crystal, symmetry, theory, result
GdTi4C2O4, Cmc21, DFT (r2SCAN), B_0 211 GPa
Re25Ge4, I-43m, DFT (r2SCAN), volume per atom 15.0 Å³/atom
RbB4CN3, Pccn, hybrid DFT (HSE06), computed direct band gap 2.43 eV; computed band gap with SOC 1.89 eV
Co3SeS5, P21, DFT (r2SCAN), elastic shear modulus 64 GPa; E-modulus 160 GPa